Calculated properties

According to DFT (r2SCAN), HgCuS$_{2}$ in No. 122 has a width of the transparency window above the lowest plasmon of 0.50 eV, a spectral width of the hyperbolic region of 0.00 eV, a chroma in the L*a*b* color space of 27, a lightness L* of 40, a colour coordinate a* of -1 and a yellowness (b*) of -27. At the DFT (r2SCAN) level, TaS$_{2}$ (tantalum disulphide) in No. 194 shows a width of the transparency window above the lowest plasmon of 0.86 eV, a spectral width of the hyperbolic region of 0.40 eV, a chroma in the L*a*b* color space of 3, a lightness L* of 59, a colour coordinate a* of 1 and a yellowness (b*) of -2. According to r²SCAN+rVV10, HgCa$_{2}$N in No. 164 has a width of the transparency window above the lowest plasmon of 0.00 eV, a spectral width of the hyperbolic region of 0.97 eV, a chroma in the L*a*b* color space of 21, a lightness L* of 68, a colour coordinate a* of 6 and a yellowness (b*) of 20. At the r²SCAN+rVV10 level, Y$_{2}$Li$_{2}$S$_{3}$ in No. 166 shows a width of the transparency window above the lowest plasmon of 1.03 eV, a spectral width of the hyperbolic region of 1.23 eV, a chroma in the L*a*b* color space of 16, a lightness L* of 73, a colour coordinate a* of -15 and a yellowness (b*) of -3. According to DFT (r2SCAN), Hf3ZrCN3 in Pm-3m has a width of the transparency window above the lowest plasmon of 0.00 eV, a spectral width of the hyperbolic region of 0.00 eV, a chroma in the L*a*b* color space of 43, a lightness L* of 92, a colour coordinate a* of -12 and a yellowness (b*) of 41. At the r²SCAN+rVV10 level, SrTe$_{3}$ in No. 63 shows a width of the transparency window above the lowest plasmon of 0.28 eV, a spectral width of the hyperbolic region of 1.25 eV, a chroma in the L*a*b* color space of 2, a lightness L* of 85, a colour coordinate a* of 1 and a yellowness (b*) of 1. According to DFT (r2SCAN), rock-salt TiN in Fm-3m has a width of the transparency window above the lowest plasmon of 0.00 eV, a spectral width of the hyperbolic region of 0.00 eV, a chroma in the L*a*b* color space of 54, a lightness L* of 87, a colour coordinate a* of -3 and a yellowness (b*) of 54. At the r²SCAN+rVV10 level, InCaTe$_{2}$ in No. 141 shows a width of the transparency window above the lowest plasmon of 0.01 eV, a spectral width of the hyperbolic region of 0.69 eV, a chroma in the L*a*b* color space of 17, a lightness L* of 68, a colour coordinate a* of -11 and a yellowness (b*) of 13. According to r²SCAN+rVV10, Li2PtN in P6/mmm has a width of the transparency window above the lowest plasmon of 0.25 eV, a spectral width of the hyperbolic region of 2.37 eV, a chroma in the L*a*b* color space of 1, a lightness L* of 74, a colour coordinate a* of 1 and a yellowness (b*) of -1. At the DFT (r2SCAN) level, IrI2F2 in Cmmm shows a width of the transparency window above the lowest plasmon of 0.28 eV, a spectral width of the hyperbolic region of 0.93 eV, a chroma in the L*a*b* color space of 8, a lightness L* of 66, a colour coordinate a* of -7 and a yellowness (b*) of 4. At the r²SCAN+rVV10 level, Y$_{2}$CaTe$_{3}$ in No. 12 shows a width of the transparency window above the lowest plasmon of 0.00 eV, a spectral width of the hyperbolic region of 0.00 eV, a chroma in the L*a*b* color space of 16, a lightness L* of 39, a colour coordinate a* of 9 and a yellowness (b*) of -13. According to DFT (r2SCAN), Sr$_{3}$Ag$_{2}$O$_{4}$Cl$_{2}$ in No. 139 has a width of the transparency window above the lowest plasmon of 0.00 eV, a spectral width of the hyperbolic region of 1.17 eV, a chroma in the L*a*b* color space of 11, a lightness L* of 37, a colour coordinate a* of 8 and a yellowness (b*) of -8.